Compound; Space group; System; Theory; Atomic volume [Å³ per atom]
Ag₂SrS₂; I4₁/amd; -0.75% [100] uniaxial strain; DFT (r2SCAN); 23.8